Relaxed structures from a DFT study of these cases:
- the reaction Cr* + F* + Hhfac(g) → Cr(hfac)* + HF(g) at a top Cr atom (originally bonded to 5 F) on CrF3(01-12) at its fivefold site
- the reaction Cr(hfac)* + 2 F* → Cr vacancy + CrF2(hfac)(g) at a top Cr atom (originally bonded to 5 F) on CrF3(01-12) at its fivefold site
- the reaction Cr* + 3 F* → Cr vacancy + CrF3(g) at a top Cr atom (originally bonded to 5 F) on CrF3(01-12) at its fivefold site
- the reaction Cr* + 3 F* + Hhfac(g) → Cr vacancy + CrF2(hfac)(g) + HF(g) at a top Cr atom (originally bonded to 5 F) on CrF3(01-12) at its fivefold site
- the vacancy left by removing a top Cr atom (originally bonded to 5 F) and 3 F on CrF3(01-12) at its fivefold site
- the etch reaction CrF3(s) + Hhfac(g) → CrF2(hfac)(g) + HF(g) of bulk CrF3 (R-3c)
- a top Cr atom (originally bonded to 5 F) carrying 1 hfac (the surface has 1 F fewer) on CrF3(01-12) at its fivefold site

They can include metastable forms and reference structures, such as a clean host or a free molecule. Learned potentials proposed many of the starting structures, and made any amorphous part.

A slab (C5Cr30F95HO2), relaxed in r2SCAN+rVV10 with the first 35 atoms held:
133
Lattice="11.023 0 0 0.7029 11.5167 0 0 0 30" pbc="T T F"
F 10.505 0.51 6
F 6.237 2.813 6
F 1.968 5.116 6
F 8.722 7.419 6
F 4.454 9.723 6
F 7.786 0.97 7.193
F 1.768 1.295 7.165
F 3.517 3.273 7.193
F 8.522 3.598 7.165
F 10.272 5.576 7.193
F 4.253 5.902 7.165
F 6.003 7.88 7.193
F 11.008 8.205 7.165
F 1.734 10.183 7.193
F 6.739 10.508 7.166
Cr 0.154 0.328 7.63
Cr 6.909 2.632 7.63
Cr 2.64 4.935 7.63
Cr 9.395 7.238 7.63
Cr 5.126 9.542 7.63
Cr 3.521 1.508 7.804
Cr 10.276 3.811 7.804
Cr 6.007 6.115 7.804
Cr 1.739 8.418 7.804
Cr 8.493 10.721 7.804
F 5.362 1.619 8.185
F 10.344 1.972 8.191
F 1.093 3.922 8.186
F 6.075 4.276 8.191
F 7.848 6.226 8.186
F 1.807 6.579 8.191
F 3.579 8.529 8.186
F 8.561 8.882 8.191
F 10.333 10.832 8.186
F 4.292 11.186 8.191
F 0.857 0.174 9.484
F 3.028 1.97 9.519
F 7.619 2.47 9.48
F 9.782 4.276 9.515
F 3.339 4.777 9.481
F 5.526 6.576 9.521
F 10.106 7.079 9.477
F 1.246 8.88 9.516
F 5.841 9.382 9.477
F 8.007 11.183 9.521
F 4.62 0.187 10.772
F 9.55 0.492 10.785
F 0.347 2.486 10.778
F 5.282 2.788 10.774
F 7.11 4.789 10.776
F 1.015 5.094 10.787
F 2.839 7.096 10.773
F 7.772 7.4 10.78
F 9.592 9.402 10.776
F 3.504 9.703 10.765
Cr 0.37 0.637 11.238
Cr 7.127 2.94 11.224
Cr 2.861 5.248 11.248
Cr 9.616 7.548 11.224
Cr 5.345 9.848 11.221
Cr 3.747 1.796 11.298
Cr 10.505 4.099 11.303
Cr 6.243 6.398 11.318
Cr 1.973 8.702 11.305
Cr 8.725 11.009 11.314
F 2.2 0.794 11.762
F 7.13 1.114 11.768
F 8.943 3.102 11.766
F 2.867 3.406 11.765
F 4.695 5.391 11.758
F 9.617 5.721 11.76
F 11.437 7.707 11.762
F 5.354 8.024 11.765
F 7.165 10.014 11.767
F 1.083 10.324 11.759
F 10.871 1.126 13.036
F 6.577 3.442 13.023
F 11.145 3.933 13.05
F 2.388 5.737 13.027
F 9.068 8.057 13.016
F 2.651 8.568 13.043
F 4.808 10.362 13.019
F 4.431 1.628 13.066
F 6.9 6.237 13.071
F 9.377 10.859 13.068
F 2.089 1.95 14.307
F 3.923 3.946 14.312
F 10.642 6.299 14.337
F 6.394 8.601 14.333
F 11.297 8.875 14.308
F 2.123 10.896 14.339
F 8.149 1.699 14.364
F 8.797 4.254 14.381
F 4.582 6.561 14.373
F 7.032 11.149 14.376
Cr 7.229 3.298 14.735
Cr 9.743 7.905 14.72
Cr 5.461 10.176 14.727
Cr 0.52 0.975 14.767
Cr 3.904 2.124 14.843
Cr 3.034 5.571 14.82
Cr 10.651 4.451 14.884
Cr 6.397 6.759 14.927
Cr 2.105 9.039 14.885
Cr 8.874 11.362 14.916
F 1.492 4.558 15.244
F 10.037 0.025 15.348
F 5.745 2.308 15.345
F 8.28 6.927 15.344
F 2.116 7.171 15.291
F 3.981 9.221 15.343
F 3.968 0.266 15.359
F 10.738 2.578 15.368
F 6.461 4.873 15.408
F 8.957 9.485 15.38
F 1.571 9.466 16.528
F 7.656 0.314 16.553
O 3.372 2.656 16.601
F 10.215 4.898 16.555
F 5.956 7.294 16.56
F 1.391 0.799 16.661
O 3.513 5.451 16.712
C 2.42 2.85 17.407
C 2.772 5.243 17.701
C 1.606 1.608 17.807
C 2.139 4.04 18.05
F 0.419 1.875 18.301
F 1.221 6.893 18.309
F 3.316 7.456 18.362
F 2.279 0.829 18.631
C 2.465 6.472 18.586
H 1.4 4.056 18.838
F 2.507 6.146 19.889

A slab (C5Cr30F95HO2), relaxed in r2SCAN+rVV10 with the first 35 atoms held:
133
Lattice="11.023 0 0 0.7029 11.5167 0 0 0 30" pbc="T T F"
F 10.505 0.51 6
F 6.237 2.813 6
F 1.968 5.116 6
F 8.722 7.419 6
F 4.454 9.723 6
F 7.786 0.97 7.193
F 1.768 1.295 7.165
F 3.517 3.273 7.193
F 8.522 3.598 7.165
F 10.272 5.576 7.193
F 4.253 5.902 7.165
F 6.003 7.88 7.193
F 11.008 8.205 7.165
F 1.734 10.183 7.193
F 6.739 10.508 7.166
Cr 0.154 0.328 7.63
Cr 6.909 2.632 7.63
Cr 2.64 4.935 7.63
Cr 9.395 7.238 7.63
Cr 5.126 9.542 7.63
Cr 3.521 1.508 7.804
Cr 10.276 3.811 7.804
Cr 6.007 6.115 7.804
Cr 1.739 8.418 7.804
Cr 8.493 10.721 7.804
F 5.362 1.619 8.185
F 10.344 1.972 8.191
F 1.093 3.922 8.186
F 6.075 4.276 8.191
F 7.848 6.226 8.186
F 1.807 6.579 8.191
F 3.579 8.529 8.186
F 8.561 8.882 8.191
F 10.333 10.832 8.186
F 4.292 11.186 8.191
F 0.867 0.169 9.478
F 3.032 1.965 9.522
F 7.621 2.466 9.475
F 9.787 4.276 9.517
F 3.33 4.783 9.489
F 5.52 6.576 9.518
F 10.107 7.077 9.476
F 1.244 8.879 9.515
F 5.841 9.383 9.475
F 8.001 11.184 9.518
F 4.613 0.185 10.785
F 9.549 0.487 10.776
F 0.348 2.488 10.766
F 5.279 2.782 10.778
F 7.107 4.786 10.77
F 1.013 5.1 10.794
F 2.837 7.096 10.789
F 7.769 7.394 10.772
F 9.588 9.397 10.768
F 3.501 9.702 10.762
Cr 0.37 0.639 11.222
Cr 7.126 2.936 11.217
Cr 9.613 7.545 11.221
Cr 5.342 9.844 11.219
Cr 3.743 1.797 11.311
Cr 10.509 4.1 11.308
Cr 2.857 5.248 11.263
Cr 6.239 6.395 11.31
Cr 1.969 8.705 11.306
Cr 8.722 11.004 11.307
F 2.188 0.804 11.779
F 7.129 1.109 11.762
F 8.946 3.096 11.756
F 2.86 3.406 11.771
F 4.694 5.389 11.76
F 9.617 5.719 11.762
F 11.431 7.712 11.763
F 5.354 8.02 11.761
F 7.163 10.008 11.763
F 1.08 10.332 11.758
F 10.866 1.157 13.017
F 6.575 3.433 13.014
F 9.06 8.056 13.009
F 2.64 8.58 13.044
F 4.803 10.344 13.012
F 4.384 1.645 13.086
F 11.168 3.929 13.052
F 2.38 5.71 13.053
F 6.9 6.234 13.061
F 9.379 10.846 13.058
F 8.175 1.681 14.325
F 8.813 4.252 14.305
F 10.641 6.3 14.329
F 11.28 8.89 14.309
F 3.923 3.96 14.382
F 4.57 6.546 14.365
F 6.381 8.582 14.368
F 2.116 10.928 14.353
F 7.022 11.139 14.363
F 2.077 1.965 14.503
Cr 0.474 0.989 14.735
Cr 7.271 3.284 14.706
Cr 9.734 7.9 14.714
Cr 5.447 10.171 14.723
Cr 3.939 2.134 14.911
Cr 10.648 4.453 14.889
Cr 3.006 5.581 14.859
Cr 6.392 6.729 14.911
Cr 2.09 9.058 14.884
Cr 8.861 11.35 14.901
F 10.028 0.01 15.328
F 3.942 0.253 15.317
F 5.803 2.278 15.331
F 1.468 4.583 15.328
F 8.271 6.914 15.325
F 2.085 7.196 15.267
F 3.97 9.216 15.341
F 10.69 2.565 15.366
F 6.477 4.844 15.387
F 8.937 9.476 15.376
F 7.653 0.329 16.532
F 10.099 4.901 16.519
F 1.564 9.525 16.517
F 5.955 7.182 16.575
O 3.567 2.669 16.707
O 3.539 5.573 16.701
F 4.889 0.584 17.715
C 4.313 2.896 17.72
C 4.072 5.348 17.797
F 3.769 7.678 18.197
C 4.556 4.123 18.294
C 4.892 1.679 18.472
C 4.13 6.547 18.776
F 6.144 1.914 18.875
H 5.093 4.148 19.232
F 5.349 6.681 19.305
F 4.146 1.431 19.561
F 3.272 6.295 19.787

A slab (C5Cr30F95HO2), relaxed in r2SCAN+rVV10 with the first 35 atoms held:
133
Lattice="11.023 0 0 0.7029 11.5167 0 0 0 30" pbc="T T F"
F 10.505 0.51 6
F 6.237 2.813 6
F 1.968 5.116 6
F 8.722 7.419 6
F 4.454 9.723 6
F 7.786 0.97 7.193
F 1.768 1.295 7.165
F 3.517 3.273 7.193
F 8.522 3.598 7.165
F 10.272 5.576 7.193
F 4.253 5.902 7.165
F 6.003 7.88 7.193
F 11.008 8.205 7.165
F 1.734 10.183 7.193
F 6.739 10.508 7.166
Cr 0.154 0.328 7.63
Cr 6.909 2.632 7.63
Cr 2.64 4.935 7.63
Cr 9.395 7.238 7.63
Cr 5.126 9.542 7.63
Cr 3.521 1.508 7.804
Cr 10.276 3.811 7.804
Cr 6.007 6.115 7.804
Cr 1.739 8.418 7.804
Cr 8.493 10.721 7.804
F 5.362 1.619 8.185
F 10.344 1.972 8.191
F 1.093 3.922 8.186
F 6.075 4.276 8.191
F 7.848 6.226 8.186
F 1.807 6.579 8.191
F 3.579 8.529 8.186
F 8.561 8.882 8.191
F 10.333 10.832 8.186
F 4.292 11.186 8.191
F 0.869 0.168 9.476
F 3.028 1.969 9.518
F 7.621 2.469 9.476
F 9.787 4.277 9.517
F 3.331 4.783 9.489
F 5.522 6.577 9.519
F 10.106 7.078 9.476
F 1.248 8.878 9.517
F 5.838 9.383 9.478
F 8.002 11.183 9.518
F 4.616 0.184 10.774
F 9.551 0.488 10.771
F 0.349 2.488 10.767
F 5.283 2.786 10.772
F 7.109 4.789 10.771
F 1.015 5.1 10.794
F 2.839 7.096 10.787
F 7.771 7.398 10.774
F 9.589 9.399 10.771
F 3.503 9.703 10.768
Cr 0.372 0.638 11.218
Cr 7.129 2.939 11.219
Cr 9.614 7.547 11.222
Cr 5.344 9.847 11.223
Cr 3.748 1.796 11.3
Cr 10.509 4.101 11.309
Cr 2.859 5.248 11.261
Cr 6.24 6.398 11.313
Cr 1.972 8.703 11.309
Cr 8.723 11.007 11.309
F 2.193 0.8 11.766
F 7.133 1.113 11.762
F 8.946 3.099 11.759
F 2.864 3.405 11.765
F 4.694 5.392 11.758
F 9.618 5.721 11.762
F 11.433 7.711 11.763
F 5.356 8.023 11.764
F 7.164 10.013 11.765
F 1.083 10.331 11.757
F 10.855 1.148 13.012
F 6.578 3.44 13.016
F 2.375 5.723 13.048
F 9.065 8.059 13.011
F 2.644 8.575 13.048
F 4.806 10.358 13.02
F 4.416 1.628 13.065
F 11.164 3.93 13.054
F 6.903 6.239 13.062
F 9.381 10.856 13.06
F 8.16 1.69 14.347
F 3.916 3.96 14.311
F 8.813 4.247 14.334
F 10.644 6.298 14.334
F 4.575 6.557 14.347
F 11.292 8.88 14.317
F 2.076 1.943 14.385
F 6.384 8.6 14.353
F 2.119 10.917 14.353
F 7.027 11.151 14.366
Cr 0.482 0.984 14.722
Cr 7.254 3.296 14.718
Cr 9.738 7.9 14.716
Cr 5.454 10.184 14.732
Cr 3.023 5.577 14.843
Cr 3.918 2.139 14.863
Cr 10.657 4.452 14.895
Cr 6.391 6.748 14.911
Cr 2.101 9.05 14.892
Cr 8.866 11.355 14.907
F 10.034 0.018 15.335
F 5.766 2.316 15.341
F 1.481 4.587 15.318
F 8.271 6.922 15.329
F 2.112 7.188 15.292
F 3.978 9.227 15.348
F 3.966 0.273 15.359
F 10.721 2.564 15.369
F 6.471 4.864 15.393
F 8.946 9.48 15.372
F 7.659 0.314 16.541
F 10.135 4.903 16.534
F 1.574 9.517 16.525
O 3.384 2.72 16.587
F 5.952 7.231 16.565
O 3.619 5.519 16.672
C 3.846 2.809 17.772
F 5.199 0.89 17.887
C 3.863 5.257 17.858
F 3.681 7.604 18.202
F 3.088 0.646 18.315
C 4.134 1.469 18.462
C 4.042 3.989 18.451
C 3.975 6.471 18.812
F 5.208 6.546 19.328
H 4.323 3.954 19.493
F 4.385 1.605 19.765
F 3.114 6.3 19.834

A slab (C5Cr30F95HO2), relaxed in r2SCAN+rVV10 with the first 35 atoms held:
133
Lattice="11.023 0 0 0.7029 11.5167 0 0 0 30" pbc="T T F"
F 10.505 0.51 6
F 6.237 2.813 6
F 1.968 5.116 6
F 8.722 7.419 6
F 4.454 9.723 6
F 7.786 0.97 7.193
F 1.768 1.295 7.165
F 3.517 3.273 7.193
F 8.522 3.598 7.165
F 10.272 5.576 7.193
F 4.253 5.902 7.165
F 6.003 7.88 7.193
F 11.008 8.205 7.165
F 1.734 10.183 7.193
F 6.739 10.508 7.166
Cr 0.154 0.328 7.63
Cr 6.909 2.632 7.63
Cr 2.64 4.935 7.63
Cr 9.395 7.238 7.63
Cr 5.126 9.542 7.63
Cr 3.521 1.508 7.804
Cr 10.276 3.811 7.804
Cr 6.007 6.115 7.804
Cr 1.739 8.418 7.804
Cr 8.493 10.721 7.804
F 5.362 1.619 8.185
F 10.344 1.972 8.191
F 1.093 3.922 8.186
F 6.075 4.276 8.191
F 7.848 6.226 8.186
F 1.807 6.579 8.191
F 3.579 8.529 8.186
F 8.561 8.882 8.191
F 10.333 10.832 8.186
F 4.292 11.186 8.191
F 0.857 0.174 9.483
F 3.026 1.971 9.517
F 7.62 2.47 9.479
F 9.783 4.276 9.515
F 3.337 4.778 9.482
F 5.526 6.576 9.521
F 10.106 7.079 9.476
F 1.247 8.879 9.516
F 5.841 9.38 9.476
F 8.005 11.184 9.52
F 4.62 0.183 10.767
F 9.549 0.492 10.784
F 0.346 2.487 10.78
F 5.283 2.787 10.77
F 7.111 4.79 10.774
F 1.015 5.094 10.789
F 2.84 7.094 10.775
F 7.771 7.4 10.776
F 9.59 9.402 10.774
F 3.504 9.701 10.763
Cr 0.37 0.636 11.238
Cr 7.127 2.941 11.222
Cr 9.615 7.549 11.222
Cr 5.344 9.846 11.219
Cr 3.749 1.792 11.293
Cr 10.504 4.1 11.305
Cr 2.862 5.247 11.252
Cr 6.243 6.398 11.317
Cr 1.974 8.701 11.306
Cr 8.723 11.009 11.313
F 2.201 0.792 11.758
F 7.13 1.115 11.766
F 8.942 3.104 11.766
F 2.87 3.403 11.763
F 4.696 5.392 11.757
F 9.616 5.723 11.76
F 11.435 7.708 11.76
F 5.355 8.023 11.762
F 7.163 10.014 11.765
F 1.084 10.324 11.758
F 10.869 1.124 13.036
F 6.577 3.446 13.02
F 2.387 5.733 13.033
F 9.063 8.059 13.01
F 2.651 8.566 13.044
F 4.805 10.361 13.014
F 4.436 1.622 13.058
F 11.147 3.936 13.052
F 6.901 6.237 13.069
F 9.376 10.859 13.066
F 2.087 1.949 14.296
F 3.923 3.946 14.305
F 10.642 6.302 14.336
F 6.392 8.601 14.326
F 11.296 8.874 14.303
F 2.121 10.897 14.342
F 8.148 1.7 14.36
F 8.8 4.256 14.381
F 4.582 6.559 14.366
F 7.03 11.148 14.371
Cr 7.23 3.3 14.731
Cr 9.74 7.908 14.714
Cr 5.458 10.176 14.722
Cr 0.519 0.977 14.767
Cr 3.903 2.122 14.831
Cr 3.037 5.567 14.827
Cr 10.653 4.455 14.886
Cr 6.395 6.761 14.924
Cr 2.103 9.038 14.885
Cr 8.872 11.365 14.913
F 10.034 0.029 15.348
F 5.743 2.31 15.337
F 1.494 4.562 15.263
F 8.278 6.93 15.34
F 2.119 7.168 15.294
F 3.979 9.223 15.343
F 3.966 0.267 15.354
F 10.737 2.582 15.363
F 6.461 4.875 15.405
F 8.956 9.487 15.377
F 1.558 9.473 16.522
F 7.652 0.317 16.55
O 3.368 2.661 16.58
F 10.213 4.905 16.556
F 5.955 7.302 16.556
F 1.385 0.829 16.669
O 3.575 5.478 16.704
C 2.429 2.881 17.393
C 1.578 1.666 17.798
C 2.94 5.232 17.756
C 2.215 4.069 18.067
F 0.382 1.971 18.247
F 2.965 7.546 18.255
F 2.207 0.897 18.665
C 3.032 6.348 18.817
H 1.518 4.095 18.89
F 4.206 6.233 19.455
F 2.052 6.244 19.727

A molecule (C5CrF8HO2, net moment 3 μB), relaxed in r2SCAN+rVV10:
17
C5CrF8HO2
Cr -0.192 2.465 0.202
F -1.16 3.762 0.917
F 1.513 2.788 0.426
O -0.599 1.011 1.326
C -0.356 -0.217 1.089
C -0.678 -1.115 2.291
F -0.382 -2.396 2.05
F 0.016 -0.717 3.358
F -1.981 -1.032 2.578
C 0.108 -0.779 -0.088
C 0.295 0.009 -1.226
C 0.668 -0.653 -2.559
F 1.789 -0.115 -3.041
F -0.313 -0.453 -3.448
F 0.854 -1.971 -2.431
O 0.155 1.258 -1.3
H 0.264 -1.844 -0.143

A molecule (C5CrF8HO2, net moment 3 μB), relaxed in r2SCAN+rVV10:
17
C5CrF8HO2
Cr -2.265 -0.617 0.745
F -2.171 -2.392 0.942
F -3.273 0.856 0.86
O -0.717 -0.112 1.681
C 0.396 0.157 1.136
C 1.49 0.495 2.157
F 1.117 1.545 2.892
F 1.685 -0.544 2.972
F 2.651 0.788 1.563
C 0.685 0.173 -0.224
C -0.29 -0.113 -1.173
C 0.056 -0.068 -2.666
F -0.167 -1.262 -3.22
F 1.336 0.259 -2.871
F -0.712 0.834 -3.283
O -1.502 -0.421 -0.96
H 1.681 0.422 -0.549
